DFT results

Formula; Theory; Remark; p-type Schottky barrier [eV]
Au3Ta deposited on Al2O3; r2SCAN with HSE06 band edges; "a learned potential made the glass; doubtful"; 3.85